Simulation summary

* NiPt$_{3}$Zn$_{2}$ (P4/mmm, no. 123): r²SCAN d(log moment)/d(log volume) 1.12, inverse volume compressibility 202 GPa
* Heusler Co2TiAl (Fm-3m): r²SCAN d(log moment)/d(log volume) 1.97, inverse volume compressibility 172 GPa